Computed values

[PBEsol] K2Zn3O4 [C2/c], F substituting for O (site 1 of 2), 1 in 16: energy of substitution = -0.03 eV
[r2SCAN+rVV10] L12 Au3Cu, point defect Pt_Au, 1-in-24 replacement: energy of substitution = -0.25 eV
[PET-OMat-S (machine-learned potential)] PbSeSnTe [R-3m], point defect Bi_Te (next to 6 Pb), 1-in-8 replacement: energy of substitution = 1.33 eV
[PET-OMat-S (machine-learned potential)] MnP-type platinum monosilicide, point defect Zr_Pt, 1-in-16 replacement: energy of substitution = 0.70 eV
[HSE06] ordered Zr2Ga0.5Al0.5 [P4/mcc], point defect Sn_Ga, 1-in-4 replacement: energy of substitution = -0.13 eV
[PBEsol] ordered Hf0.75Ti0.25N [P4/mmm], point defect O_N (next to 2 Hf and 4 Ti), 1-in-16 replacement: energy of substitution = -1.49 eV
[rVV10] PtS4Se4Sn3 [Pm], point defect Al_Sn (next to 3 S and 3 Se), 1-in-6 replacement: energy of substitution = -0.73 eV
[r2SCAN] AlPSZn [R3m], point defect Ga_Zn, 1-in-16 replacement (remark: doubtful): energy of substitution = 1.83 eV
[r2SCAN] NbMnPd2 [P4/mmm], V substituting for Nb, 1 in 8 (remark: doubtful): energy of substitution = -0.47 eV
[LDA] Mg5Zn3O8 [P2/m], Ca substituting for Mg (site 2 of 3), 1 in 10 (remark: doubtful: it includes the strain energy of another functional's geometry): energy of substitution = 0.02 eV
[MACE-MPA-0 (machine-learned potential)] monoclinic indium orthotantalate, point defect Y_Ta, 1-in-4 replacement: energy of substitution = 3.20 eV
[SevenNet-l3i5+D3(BJ) (machine-learned potential)] pyrite-type GeN2, point defect Au_Ge, 1-in-8 replacement: energy of substitution = 2.94 eV
[PBEsol] monoclinic CaGe2O5, point defect Zn_Ca, 1-in-4 replacement: energy of substitution = 4.56 eV
[LDA] C15 Mo2Zr [Fd-3m], point defect Ta_Zr, 1-in-8 replacement (remark: doubtful: it includes the strain energy of another functional's geometry): energy of substitution = 0.65 eV
[HSE06] Al3CuNi3Pt [P4mm], point defect Pd_Pt, 1-in-4 replacement: energy of substitution = 0.10 eV
[MACE-MPA-0 (machine-learned potential)] In3Mg2S8Ti [R-3m], point defect Ca_Mg, 1-in-4 replacement: energy of substitution = -0.84 eV
[MACE-MPA-0 (machine-learned potential)] orthorhombic SiS2 [Ibam], Se substituting for Si, 1 in 12 (remark: doubtful: it includes the strain energy of another functional's geometry): energy of substitution = 3.53 eV
[r2SCAN] NbTi2Zn3 [P4/mmm], point defect Ta_Ti, 1-in-8 replacement: energy of substitution = 0.39 eV
[PBEsol] ordered PbS0.75Se0.25 [Cmmm], point defect Sn_Pb (next to 5 S and 1 Se), 1-in-16 replacement: energy of substitution = 0.24 eV
[rVV10] Hf4S5Se3 [P3m1], Nb substituting for Hf (site 2 of 4), 1 in 12: energy of substitution = 2.02 eV
[MS-PBEl] HfMg4O8Sn [F-43m], point defect In_Sn, 1-in-4 replacement (remark: doubtful: it includes the strain energy of another functional's geometry): energy of substitution = 2.50 eV
[HSE06] hafnium disilicide (HfSi2) [C2/c], point defect Zn_Hf, 1-in-10 replacement: energy of substitution = 3.97 eV
[HSE06] La3OSn [R-3m], point defect N_O, 1-in-7 replacement: energy of substitution = 2.42 eV
[HSE06] Ti3TaMo8 [Immm], Pb substituting for Mo (next to 9 Mo, 2 Ta and 3 Ti), 1 in 24: energy of substitution = 1.93 eV
[r2SCAN+D3(BJ)] Sn2Ti5 [C2/m], point defect Sc_Ti (site 1 of 3), 1-in-20 replacement: energy of substitution = 0.04 eV
[MACE-MPA-0 (machine-learned potential)] pentavanadium octasulfide (V5S8) [C2/m], point defect Cu_V (site 1 of 3), 1-in-10 replacement: energy of substitution = 1.79 eV
[TM] stannite copper cadmium germanium selenide [I-42m], point defect Sn_Cu, 1-in-8 replacement (remark: doubtful: it includes the strain energy of another functional's geometry): energy of substitution = 1.50 eV
[MS-PBEl] MoSi2-type PdTi2, point defect La_Ti, 1-in-18 replacement (remark: doubtful: it includes the strain energy of another functional's geometry): energy of substitution = 1.83 eV
[LDA] tungsten digermanide (WGe2) [I4/mmm], point defect Hf_W, 1-in-9 replacement (remark: doubtful: it includes the strain energy of another functional's geometry): energy of substitution = -1.30 eV
[optB88-vdW] GeInPt5 [P4/mmm], point defect Ir_Pt (12-fold site), 1-in-20 replacement (remark: doubtful: it includes the strain energy of another functional's geometry): energy of substitution = 1.18 eV
[r2SCAN+rVV10] MoNbSe2Te2 [P-6m2], point defect Sb_Nb, 1-in-4 replacement: energy of substitution = 3.50 eV
[PBEsol] Cd2Se3Zn [P3m1], point defect Ga_Cd (site 2 of 2), 1-in-8 replacement: energy of substitution = 0.70 eV